Calculated properties

Calculations on substitutional Br at the Si site 2.5 Å below the Ni/Si-terminated NiSi(111) surface (cell edges b₀ < a₀ < c₀) with RPBE on rescaled rev-vdW-DF2 geometries (remark: the same calculation in rev-vdW-DF2 missed its lab check on pure metals) yield a substitution energy (Br taken from gaseous HBr minus ½ H2, Si returned to solid Si) of 3.60 eV and a segregation energy (from the like site 4.9 Å deep, negative if this site is favored) of -0.02 eV. With optB88-vdW//rev-vdW-DF2, we obtain for CHC adsorbed on Al-terminated theta-CuAl2(001) (remark: the same calculation in rev-vdW-DF2 missed its lab check; the surface itself rearranges) a formation energy (against CH4(g) and H2(g)) of 3.11 eV. Calculations on CH3CCH* dissociation to CH3CC* and H* on the Mo/N termination of β-Mo2N(001) with harmonic transition-state theory on RPBE//rev-vdW-DF2 yield a log10 of the forward rate constant in s⁻¹ (200 °C) of 11.4, a log10 of the forward rate constant in s⁻¹ (300 °C) of 11.9, a log10 of the forward rate constant in s⁻¹ (400 °C) of 12.2, a log10 of the backward rate constant in s⁻¹ (300 °C, per site at unit coverages) of 8.3 and a log10 of the reaction probability per collision from the gas (300 °C) of 0.0. With PBEsol on r2SCAN+rVV10 geometries, we obtain for a free-standing (100) film of 2 cation layers cut from monoclinic (P21/c) HfO2 (bare) (remark: not checked against measurements) a surface energy (mean of both faces) of 1.68 J/m², an energy relative to the bulk monoclinic (P21/c) phase of 1426.4 meV per cation and a magnitude of the difference between its faces' vacuum levels of 0.00 eV.